Crystal	Space group	System	observed	Theory	Computed band gap [eV]
trigonal MgSe$_3$Zn$_2$	P3m1, #156	-	-	GW (G₀W₀@PBEsol)	2.50
Hg2SSe	P3m1	-2.25% biaxial strain in the (0001) plane, other dimensions held	-	PBE	0.00
cubic perovskite BaO$_3$Ti	-	-	band gap = 3.41 eV (thermal gap from high-temperature equilibrium conductivity (above 600 C), conductivity minimum vs PO2)	vdW-DF-cx	1.77
monoclinic ordered GeSe$_{0.25}$Te$_{0.75}$	C2/m, #12	pressurized to 4 GPa	-	LDA	0.00